DFT results

- lutetium disilicide (#191): DFT (r2SCAN) crystal density 7.14 g cm⁻³, energy relative to competing phases 138 meV/atom, crystal binding energy relative to isolated atoms 4.98 eV atom⁻¹, electronic DOS g(E_F) 0.59 per eV per atom [measured: LuSi2 (phase not stated): density = 7.8 g/cm³ (X-ray)]
- Cu16Zn8SnGe7S32 (#111), (111) facet: DFT (r2SCAN) (remark: may be polar) surface formation energy 0.57 J m-2
- TlBaAg2Te4 (#107): r2SCAN+rVV10 formation enthalpy -0.66 eV atom⁻¹
- Hg3TeI4 (#9): hybrid DFT (HSE06) calculated smallest direct gap 2.16 eV, calculated E_gap with SO coupling 1.84 eV
- HfTaN (#129), fluorine in an interstitial position: DFT (r2SCAN) E_bind (single F interstitial) 0.67 eV, relaxation volume of one F interstitial 6.6 Å3, change in total magnetization of the cell upon insertion of one F atom 0.00 μ_B
- stannite-type Cu2HgGeTe4: HSEsol calculated band gap 0.40 eV
- TlSmS2 (#166): hybrid DFT (HSE06) (remark: 4f levels left out) calculated band gap 2.19 eV
- Mg4Zn12Te15Se (#8), (10-1) facet: DFT (r2SCAN) surface formation energy 0.33 J m-2
- TlTi2(PO4)3 (R-3c): hybrid DFT (HSE06) formation enthalpy -2.57 eV atom⁻¹
- Mg30CoVO32 (#123): r2SCAN+U formation enthalpy -2.96 eV atom⁻¹
- La2Ni2Ge (Immm): DFT (r2SCAN) average volume per atom 20.2 Å³ per atom
- AgAsS (#62), neutral vacant silver site, Ag-rich: DFT (r2SCAN) formation energy E_f 0.13 eV
- DyRhH2 (#123): DFT (r2SCAN) (remark: 4f moments left out) magnetic moment per atom 0.00 μB per atom
- Lu2Fe3Al (#166), (0001) facet: DFT (r2SCAN) work function Φ 3.27 eV
- Ir2Si (#62), (013) facet: DFT (r2SCAN) surface formation energy 2.13 J m-2
- ScZnAl2 (P4/mmm): DFT (r2SCAN) magnetic moment per atom 0.00 μB per atom